crystal, symmetry, case, functional, calculated band gap [eV]
Sc2SeTe2, #166, "biaxially strained by +2.4% in the (0001) plane, cell otherwise fixed", HSE, 1.09